First-principles data

With r2SCAN+D3, we obtain for amorphous Ge11.5As24Sb11S53.5 (remark: a learned potential made the glass) a formation energy of -0.137 eV/atom.

Calculations on amorphous Ge25As9Te13.2S52.8 with r2SCAN+D3 (remark: a learned potential made the glass) yield a formation energy of -0.178 eV/atom.

With DFT-r2SCAN, we obtain for amorphous (SiO2)0.895(Ta2O5)0.105 (remark: a learned potential made the glass) a formation energy of -2.915 eV/atom.

With r2SCAN+D3, we obtain for amorphous Ge20Si20S60 (at.%) (remark: a learned potential made the glass) a formation energy of -0.464 eV/atom.

With r2SCAN+D3, we obtain for amorphous Ge15As44S41 (remark: a learned potential made the glass) a formation energy of -0.0706 eV/atom.

With DFT-r2SCAN, we obtain for amorphous Ta0.38Si0.37Y0.25O1.032N0.688 (remark: a learned potential made the glass) a formation energy of -2.307 eV/atom.

Calculations on amorphous Sb15Te85 with r2SCAN+D3 (remark: a learned potential made the glass) yield a formation energy of 0.0613 eV/atom.

Calculations on amorphous Ge18Si6Se76 with r2SCAN+D3 (remark: a learned potential made the glass) yield a formation energy of -0.157 eV/atom.

With r2SCAN+D3, we obtain for amorphous Si11.5As24Sb11S53.5 (remark: a learned potential made the glass) a formation energy of -0.284 eV/atom.

With r2SCAN+D3, we obtain for amorphous Si11.5As24Te27.7Se36.8 (remark: a learned potential made the glass) a formation energy of -0.0749 eV/atom.

With r2SCAN+D3, we obtain for amorphous Si18Se53.3S28.7 (remark: a learned potential made the glass) a formation energy of -0.233 eV/atom.

Calculations on amorphous Ga15Ge40Sb5S40 with r2SCAN+D3 (remark: a learned potential made the glass) yield a formation energy of -0.223 eV/atom.